Computed values

Calculations on the cadmium sulfide CdS [P6₃/mmc] with DFT-LDA (remark: doubtful: it includes the strain energy of another functional's geometry) yield a ΔE relative to the WZ phase of 116.5 meV per atom. With r2SCAN+D3(BJ), we obtain for the gallium nitride GaN [P6₃/mmc] (remark: doubtful: it includes the strain energy of another functional's geometry) a ΔE relative to the WZ phase of 540.7 meV per atom. Calculations on the indium nitride InN [P6̄m2] (initial structure: P6̄m2) with DFT-LDA yield a ΔE relative to the WZ phase of 371.3 meV per atom. Calculations on layered hexagonal AlN with GGA-PBE yield a ΔE relative to the WZ phase of 115.4 meV per atom. With GGA-PBEsol, we obtain for h-BN [P6₃/mmc] (initial structure: P63/mmc) (remark: doubtful: it includes the strain energy of another functional's geometry) a ΔE relative to the WZ phase of 17.37 meV per atom.